PBE0-D3(BJ)/SMD//B3LYP-D4 gives the aqueous cleavage of the Ga-O bond of GaF2(H2O)-OGa(OH)2(H2O) (a cluster model of Ga2O3) by acid hydrolysis with H3O⁺ (3 further explicit waters, etchant at 1 mol/L, hydrolysis) (remark: this method missed its lab check; includes the metal's uptake of water; the metal may hold too few waters; forms with a further bridge, which can be much lower, were left out) a Gibbs free energy of the reactant complex relative to the separated reactants at 25 °C of -14.6 kJ/mol, a ΔG_TS relative to the free reactants for Ga–O bond scission at 25 °C of 17.4 kJ/mol and a product-complex free energy at 25 °C, referenced to the free reactants of -3.5 kJ/mol. rev-vdW-DF2 gives Sb cluster with 5 atoms on H-covered Si(111), at one H per top Si atom (lowest-energy geometry found, no chemical reaction with the support) (remark: the same calculation in r2SCAN+rVV10 missed its lab check; rests on an intact structure that is metastable against reacting with the surface) a cluster binding energy per atom vs. separated adatoms on the surface (positive = bound) of 2.18 eV, a binding energy of one atom to the rest of the adsorbed cluster, relative to an isolated adatom (positive if bound) of 1.61 eV, an average binding energy per atom of the supported cluster, free-atom reference (positive = bound) of 2.38 eV and an E_frag (3 + 2 atoms, fragments adsorbed) of 2.22 eV.